According to r2SCAN+rVV10, Zr_{Ga} in 2H-GaS (on 1 of 16 sublattice sites) has a total spin moment per cell of 1 μ_B and a largest local spin magnetic moment μ_spin of 0.479 μ_B.
At the PBEsol+SOC level, W substituting for Sc in ScCo (Pm-3m) (1 in 16) (remark: doubtful: the moment doesn't fit the electron count, so bands are partly filled on this k-mesh) shows a total spin moment per cell of 4.47 μ_B, a largest local spin magnetic moment μ_spin of 0.503 μ_B and a magnitude of the largest atomic orbital magnetic moment of 0.027 μ_B.
According to HSE06, Br_{Se} in PtHfS₂Se₂ (P3̄m1, #164) (on 1 of 8 sublattice sites) (remark: doubtful) has a total spin moment per cell of 1 μ_B.
At the LDA level, Bi_{Ti} (site 2 of 2) in Ti₃La₄O₁₂ (R3̄, #148) (on 1 of 6 sublattice sites) shows a total spin moment per cell of 1 μ_B and a largest local spin magnetic moment μ_spin of 0.181 μ_B.
According to PBEsol, Ni_{In} in a sheet of InSbGeTe₄ (on 1 of 4 sublattice sites) (remark: doubtful) has a total spin moment per cell of 0.985 μ_B.
According to HSE06+D3(BJ), As substituting for Se (site 8 of 9) in VPt4SSe9 (P3m1) (1 in 27) (remark: doubtful: the cells may differ in a second way, such as a distortion that only some of them made, so their differences needn't come from the stated change) has a total spin moment per cell of 3.89 μ_B and a largest local spin magnetic moment μ_spin of 1.761 μ_B.
According to r2SCAN, neutral V_{Ga} in Ga₂BaB₂O₇ (Cmcm, #63) (supercell of 24 atoms) has a total spin moment per cell of 3 μ_B and a largest local spin magnetic moment μ_spin of 0.698 μ_B.
According to PBEsol, In_{Li} in ferroelectric NbLiO₃ (R3c, #161) (on 1 of 8 sublattice sites) (remark: doubtful: the moment doesn't fit the electron count, so bands are partly filled on this k-mesh) has a total spin moment per cell of 0.667 μ_B and a largest local spin magnetic moment μ_spin of 0.079 μ_B.
At the PBEsol level, Ir_{Zn} in kesterite ZnCu₂GeS₄ (on 1 of 4 sublattice sites) shows a total spin moment per cell of 1.028 μ_B and a largest local spin magnetic moment μ_spin of 0.417 μ_B.
According to LDA, Pd_{Mo} in alpha-MoO₃ (25% Pd substitution) has a total spin moment per cell of 2.056 μ_B and a largest local spin magnetic moment μ_spin of 0.874 μ_B.
At the HISS level, neutral Li_{Te} in a sheet of Li₂TeI₆ (supercell of 63 atoms) shows a total spin moment per cell of 3 μ_B and a largest local spin magnetic moment μ_spin of 0.402 μ_B.
According to HSE06, Ga_{Ge} (site 3 of 4) in a sheet of Ge₄SSe₃ (on 1 of 16 sublattice sites) (remark: doubtful) has a total spin moment per cell of 1 μ_B.
According to LDA, a neutral Cl vacancy (site 3 of 3) in KMnCl3 (P-1) (30-atom cell) (remark: doubtful: the moment doesn't fit the electron count, so bands are partly filled on this k-mesh) has a total spin moment per cell of 0.694 μ_B and a largest local spin magnetic moment μ_spin of 4.471 μ_B.
At the LDA level, S_{Bi} in hexagonal BiK₃ (P6₃/mmc, #194) (on 1 of 6 sublattice sites) (remark: doubtful) shows a total spin moment per cell of 0.002 μ_B and a largest local spin magnetic moment μ_spin of 0.000 μ_B.
At the r2SCAN+D4 level, neutral V_{Cu} (site 2 of 2) in Cu₂MgP₂O₈ (P1, #1) (supercell of 26 atoms) shows a total spin moment per cell of 1 μ_B and a largest local spin magnetic moment μ_spin of 0.834 μ_B.
According to HSE06, K substituting for Sr in α-Sr2VO4 (I4/mmm) (1 in 10) has a total spin moment per cell of 4 μ_B and a largest local spin magnetic moment μ_spin of 0.816 μ_B.
According to PBEsol, neutral V_{Cd} (site 2 of 2) in CdO (Pmmn, #59) (supercell of 24 atoms) has a total spin moment per cell of 2 μ_B and a largest local spin magnetic moment μ_spin of 0.347 μ_B.
According to r2SCAN+D4, neutral V_{N} (site 1 of 5) in AlN (R3m, #160) (supercell of 70 atoms) has a total spin moment per cell of 1 μ_B and a largest local spin magnetic moment μ_spin of 0.070 μ_B.
At the r2SCAN level, neutral V_{Ga} (next to 3 P and 1 S) in Ga₃In₂P₃S₃ (Pm, #6) (supercell of 33 atoms) (remark: doubtful) shows a total spin moment per cell of 0.333 μ_B and a largest local spin magnetic moment μ_spin of 0.148 μ_B.
According to AM05, neutral V_{As} (site 2 of 5) in Al₆As₅Sb (Pm, #6) (supercell of 24 atoms) (remark: doubtful) has a total spin moment per cell of 0.047 μ_B and a largest local spin magnetic moment μ_spin of 0.003 μ_B.
According to SCAN+rVV10, neutral Bᵢ in Sr₄NaB₃N₆ (Im3̄m, #229) (supercell of 28 atoms) has a total spin moment per cell of 1 μ_B and a largest local spin magnetic moment μ_spin of 0.107 μ_B.
According to mBEEF, Fe_{Al} in high-temperature hexagonal Al₂BaO₄ (25% Fe substitution) has a total spin moment per cell of 5 μ_B and a largest local spin magnetic moment μ_spin of 4.016 μ_B.
At the PBEsol level, neutral Pb_{Te} (site 3 of 4) in SnPb₅S₂Te₄ (Pm, #6) (supercell of 24 atoms) (remark: doubtful: the moment doesn't fit the electron count, so bands are partly filled on this k-mesh) shows a total spin moment per cell of 1.065 μ_B and a largest local spin magnetic moment μ_spin of 0.227 μ_B.
At the PBEsol level, a neutral H interstitial in MgCdZnS3 (Cm) (36-atom cell) (remark: doubtful: the moment doesn't fit the electron count, so bands are partly filled on this k-mesh) shows a total spin moment per cell of 0.889 μ_B and a largest local spin magnetic moment μ_spin of 0.117 μ_B.